Simulation summary

At the DFT (LDA) level, neutral titanium on the nickel site (8-fold site) in TiNi2Te3 (P21/m) (periodic cell with 24 atoms) shows a near-Fermi-level density of states (DOS, window half-width ≈ 0.4 eV) of 0.645 states/eV per atom.